DFT results

When a neutral Cr vacancy (VCr) in CrCo2Zn2 (No. 139) (25-atom supercell) is calculated with r2SCAN+rVV10, the density of states N(E) averaged over approximately EF ± 0.4 eV is 0.758 states/eV per atom. We ran HSE06+D3(BJ) on substitutional Si on the Se site (SiSe) (site 3 of 4) in 6R-tantalum(IV) selenide (sublattice concentration 1/16) and found that its density of states N(E) averaged over approximately EF ± 0.4 eV is 0.389 states/eV per atom. We ran r2SCAN+rVV10 on substitutional Re on the Pt site (RePt) in 1T-platinum(IV) selenide (No. 164) (sublattice concentration 1/9) and found that its density of states N(E) averaged over approximately EF ± 0.4 eV is 0.201 states/eV per atom, its spin polarization around the Fermi energy is -26.98 % and its total spin magnetic moment of the cell is 2.946 Bohr magnetons. When Ca substituting for Sr in infinite-layer SrCuO2 (P4/mmm) (1 in 8) is calculated with HISS, the density of states N(E) averaged over approximately EF ± 0.4 eV is 0.136 states/eV per atom. When HfTa2AlC2 (P63/mmc) is calculated with HSE06, the density of states N(E) averaged over approximately EF ± 0.4 eV is 0.236 states/eV per atom. When substitutional N on the Se site (NSe) (next to 1 Ga and 3 Ni) in Ni5GaSe8 (No. 119) (sublattice concentration 1/16) is calculated with HSE06, the density of states N(E) averaged over approximately EF ± 0.4 eV is 0.385 states/eV per atom. When substitutional Mo on the Ti site (Mo_Ti) in TiV7 (No. 166) (sublattice concentration 1/4) is calculated with r2SCAN, the density of states N(E) averaged over approximately EF ± 0.4 eV is 1.521 states/eV per atom. We ran PBEsol on a neutral vanadium vacancy (Vac_V) in ScZnVO4 (No. 74) (28-atom supercell) and found that its density of states N(E) averaged over approximately EF ± 0.4 eV is 0.303 states/eV per atom, its spin polarization around the Fermi energy is 90.79 % and its total spin magnetic moment of the cell is 3 Bohr magnetons. We ran PBEsol on a neutral Ag-on-Ga antisite (5-fold site) in Sr2AgZn4Ga3 (P-4m2) (30-atom cell) and found that its density of states N(E) averaged over approximately EF ± 0.4 eV is 0.421 states/eV per atom. When W substituting for Mo (next to 6 Al and 8 Mo) in Mo4Al3 (I4/mmm) (1 in 20) is calculated with HSE06, the density of states N(E) averaged over approximately EF ± 0.4 eV is 0.368 states/eV per atom. We ran LDA on substitutional O on the C site (OC) in titanium aluminium carbide 312 (No. 194) (sublattice concentration 1/16) and found that its density of states N(E) averaged over approximately EF ± 0.4 eV is 0.342 states/eV per atom. When W substituting for Mo (site 2 of 3) in TiNbMo6 (P4/mmm) (1 in 24) is calculated with GAM, the density of states N(E) averaged over approximately EF ± 0.4 eV is 0.682 states/eV per atom. We ran HSE12s on substitutional Ga on the Ge site (Ga_Ge) (site 2 of 4) in Ta5V5Ge6 (No. 38) (sublattice concentration 1/12) and found that its density of states N(E) averaged over approximately EF ± 0.4 eV is 0.393 states/eV per atom. We ran HSE06 on a neutral O vacancy (VO) (next to 1 Fe) in LiFePb2O6 (No. 146) (40-atom supercell) and found that its density of states N(E) averaged over approximately EF ± 0.4 eV is 0.033 states/eV per atom, its spin polarization around the Fermi energy is -10.38 %, its total spin magnetic moment of the cell is 8 Bohr magnetons and its largest on-site spin moment is 3.171 Bohr magnetons. We ran PBEsol on neutral antisite Mg on the Au sublattice (MgAu) in BaMgAuZn (No. 160) (32-atom supercell) and found that its density of states N(E) averaged over approximately EF ± 0.4 eV is 0.605 states/eV per atom. We ran HSE06 on HfZr5MnZn5 (No. 44) and found that its density of states N(E) averaged over approximately EF ± 0.4 eV is 0.394 states/eV per atom. When CaMgLaAg (P4mm) is calculated with HSE06, the density of states N(E) averaged over approximately EF ± 0.4 eV is 0.670 states/eV per atom. We ran HSE06 on substitutional W on the Sc site (WSc) (next to 4 Ga, 3 Pd and 1 Rh) in Sc4RhPdGa2 (No. 166) (sublattice concentration 1/16) and found that its density of states N(E) averaged over approximately EF ± 0.4 eV is 0.411 states/eV per atom. We ran r2SCAN+SOC on a neutral H interstitial defect (H_i) in CaPtPb2O6 (No. 65) (30-atom supercell) and found that its density of states N(E) averaged over approximately EF ± 0.4 eV is 0.094 states/eV per atom. We ran PBEsol on the (001) surface of NbIr (No. 51) (film thickness 9.6 Å) and found that its density of states N(E) averaged over approximately EF ± 0.4 eV is 0.937 states/eV per atom. When GdCu2 (No. 227) is calculated with r2SCAN, the density of states N(E) averaged over approximately EF ± 0.4 eV is 0.728 states/eV per atom, the spin polarization around the Fermi energy is 6.66 % and the largest on-site spin moment is 6.982 Bohr magnetons. When neutral antisite Ge on the Ni sublattice (GeNi) in SrNi2Ge (No. 194) (32-atom supercell) is calculated with r2SCAN, the density of states N(E) averaged over approximately EF ± 0.4 eV is 0.557 states/eV per atom. We ran HISS on a neutral N vacancy (VN) (next to 1 Al and 3 Ga) in GaAl2N2P (No. 156) (24-atom supercell) and found that its density of states N(E) averaged over approximately EF ± 0.4 eV is 0.115 states/eV per atom. We ran AM05 on substitutional Mg on the Nb site (MgNb) in A15 triniobium germanide (16.7% Mg-doped) and found that its density of states N(E) averaged over approximately EF ± 0.4 eV is 0.703 states/eV per atom.